DFT results

SrTa2O6 [Imma]
functional: r2SCAN meta-GGA
magnetization M: 0.00 Bohr magnetons per atom

B32 LiCd
functional: r2SCAN meta-GGA
magnetization M: 0.00 Bohr magnetons per atom

Ga3AlN4 [Pm]
functional: HSE06 hybrid DFT
magnetization M: 0.00 Bohr magnetons per atom

La3HgO2 [P-3m1]
functional: r2SCAN meta-GGA
magnetization M: 0.20 Bohr magnetons per atom

CoTi2O5 [Cmcm]
functional: r2SCAN+rVV10
magnetization M: 0.00 Bohr magnetons per atom

Ag2InGaTe2Se2 [C2]
functional: r2SCAN meta-GGA
magnetization M: 0.00 Bohr magnetons per atom

Cu4Al3 [Pm]
functional: r2SCAN meta-GGA
magnetization M: 0.00 Bohr magnetons per atom

Mn2Al3Si2 [Cm]
functional: r2SCAN meta-GGA
magnetization M: 0.00 Bohr magnetons per atom

SrNi3B [Imma]
functional: r2SCAN+rVV10
magnetization M: 0.00 Bohr magnetons per atom

SnS3 [P2_1/m]
functional: optB86b-vdW
magnetization M: 0.00 Bohr magnetons per atom

AgHgPO4 [Fdd2]
functional: r2SCAN meta-GGA
magnetization M: 0.00 Bohr magnetons per atom

MnAu2 [I4/mmm]
functional: r2SCAN meta-GGA
remark: the magnetic order is undecided
magnetization M: 1.40 Bohr magnetons per atom
experiment: saturation moment per atom 1.16 μB (tetragonal, in a saturating field, field-induced ferromagnetic state, extrapolated to infinite field and 0 K, magnetization)